Computed values

DFT (LDA) run on orthorhombic Rb₂Cd₅As₄ (Cmcm, no. 63) finished: calculated gap between filled and empty levels = 0.000 eV
r2SCAN+SOC run on Pb4Sn2S3Se3 (Pmm2), Ga substituting for Sn (next to 4 S and 2 Se), 1 in 4 finished: calculated gap between filled and empty levels = 0.000 eV